Within rev-vdW-DF2, a substitutional Ag atom in the topmost atomic layer of the stepped Mo(321) surface is found to have a signed vertical distance of Ag above the clean slab's top atoms of 0.33 angstrom, an Ag displacement from the ideal lattice site of 0.35 angstrom, an Ag–Mo NN distance of 2.81 angstrom, an AIM atomic charge q_Ag of -0.47 e and a maximal displacement magnitude among host atoms of 0.15 angstrom.
Within rev-vdW-DF2, Si-terminated TaSi2(10-12) with one Ta atom 1.2 Å below the surface replaced by Ag (relaxed Ag position: off-site) is found to have a signed vertical distance of Ag above the clean slab's top atoms of -0.45 angstrom, an Ag displacement from the ideal lattice site of 0.82 angstrom, an Ag–Si NN distance of 2.73 angstrom, an Ag–Ta NN distance of 3.22 angstrom, an AIM atomic charge q_Ag of -0.10 e and a maximal displacement magnitude among host atoms of 0.48 angstrom.
Within rev-vdW-DF2, Si-terminated Mo3Si(110) with one Mo atom 0.6 Å below the surface replaced by Ag is found to have a signed vertical distance of Ag above the clean slab's top atoms of -0.15 angstrom, an Ag displacement from the ideal lattice site of 0.45 angstrom, an Ag–Si NN distance of 2.57 angstrom, an Ag–Mo NN distance of 2.90 angstrom, an AIM atomic charge q_Ag of -0.15 e and a maximal displacement magnitude among host atoms of 0.06 angstrom.
Within rev-vdW-DF2, Ag in place of one Rh atom in the top plane of the Rh(111) surface is found to have a signed vertical distance of Ag above the clean slab's top atoms of 0.36 angstrom, an Ag displacement from the ideal lattice site of 0.36 angstrom, an Ag–Rh NN distance of 2.76 angstrom, an AIM atomic charge q_Ag of 0.00 e and a maximal displacement magnitude among host atoms of 0.05 angstrom.